DFT results

r2SCAN on r2SCAN+rVV10 geometries gives a surface Si atom (bonded to 3 O, and to O of the adsorbate; 3.0 Å below the adsorbate-free surface's top heavy atom) beside reacted acetone (inserted into a surface Si-O bond) on surface of dried amorphous SiO₂, with exposed Si atoms under strain and 1.4 free OH per square nanometre (at a coverage of 0.69/nm²) (remark: one small patch, and a learned potential made the glass; the surface is metastable, as it has a lower form; other products may be lower) a ground-state q_Bader(Si) of 3.23 e and a QTAIM charge of Si in the presence of the core hole, including the hole's charge of 3.48 e. r2SCAN on r2SCAN+rVV10 geometries gives a Si atom (bonded to 3 Ru of the surface) of intact adsorbed SiH3 on clean Ru(0001) surface (at a coverage of 0.99/nm²) (remark: at best metastable, as a reacted form is lower) a ground-state q_Bader(Si) of 1.25 e, a QTAIM charge of Si in the presence of the core hole, including the hole's charge of 0.26 e and an adsorbate's uptake of Bader electrons in response to core ionisation (overstates the charge transfer) of 1.98. r2SCAN on r2SCAN+rVV10 geometries predicts that a surface Si atom (bonded to 2 Si and 3 Ti, and to 2 Si of the adsorbate; 0.1 Å below the adsorbate-free surface's top heavy atom) beside reacted Si2Cl6 (split into Cl2Si2 (on Si and Ti), 3 × Cl (on Ti) and Cl (on Si and Ti)) on pristine C54 TiSi₂(001) (at a coverage of 0.64/nm²) (remark: the thin slab distorts; the surface is metastable, as it has a lower form; other products may be lower) has a ground-state q_Bader(Si) of -0.38 e and a QTAIM charge of Si in the presence of the core hole, including the hole's charge of -1.25 e. r²SCAN gives a nearest-neighbor Si_N–O_N pair in beta-silicon nitride (charge 0, on the N site with 3 Si at 1.73 to 1.74 Å, atom: Si with 4 Si at 2.15 to 2.75 Å, 1 N at 2.77 Å and 1 O at 2.78 Å, part of the defect) a Si Bader charge q (ground state) of 0.92 e and a Si Bader charge variation ΔQ with respect to the perfect lattice of -2.16 e. r2SCAN on r2SCAN+rVV10 geometries predicts that a surface Si atom (bonded to 3 Co and 3 Si, and to C of the adsorbate; 0.1 Å below the adsorbate-free surface's top heavy atom) beside intact adsorbed CF3 on bare CoSi2(111), ending in a Si-Co-Si trilayer (coverage 0.91 per nm²) (remark: at best metastable, as a reacted form is lower) has a ground-state q_Bader(Si) of 0.95 e and a QTAIM charge of Si in the presence of the core hole, including the hole's charge of -0.04 e. r2SCAN on r2SCAN+rVV10 geometries predicts that a surface Si atom (bonded to 3 Si, and to Cl of the adsorbate; 0.3 Å below the adsorbate-free surface's top heavy atom) beside the adsorbed product of the step SiMe3Cl → SiMe3* + Cl* on bare Si(100), with buckled dimers (p(2×2)) (coverage 0.85 per nm²) (remark: the product may have lower forms) has a ground-state q_Bader(Si) of 0.52 e and a QTAIM charge of Si in the presence of the core hole, including the hole's charge of -0.53 e. r2SCAN on r2SCAN+rVV10 geometries predicts that a Si atom (bonded to 4 H, and to 2 Ni of the surface) of intact adsorbed SiH4 on clean (010) face of orthorhombic NiSi (Pnma, shortest axis b) (at a coverage of 0.89/nm²) (remark: the thin slab distorts; the surface is metastable, as it has a lower form; at best metastable, as a reacted form is lower) has a ground-state q_Bader(Si) of 2.25 e, a QTAIM charge of Si in the presence of the core hole, including the hole's charge of 1.09 e and an adsorbate's uptake of Bader electrons in response to core ionisation (overstates the charge transfer) of 0.88. r2SCAN on r2SCAN+rVV10 geometries gives a surface Si atom (bonded to Si and 3 Ge; 1.6 Å below the surface's top heavy atom) of clean p(2×2)-reconstructed Si₀.₅Ge₀.₅(100) surface with asymmetric dimers (remark: one random arrangement of the alloy) a ground-state q_Bader(Si) of 0.24 e and a QTAIM charge of Si in the presence of the core hole, including the hole's charge of -0.83 e. r²SCAN predicts that interstitial F next to interstitial F in 4H-SiC (space group P63mc) (4H polytype, charge 0, atom: Si with 2 F at 1.67 to 1.86 Å and 3 C at 1.86 to 1.91 Å, 1.7 Å from the defect) has a Si Bader charge q (ground state) of 2.85 e and a Si Bader charge variation ΔQ with respect to the perfect lattice of 0.12 e.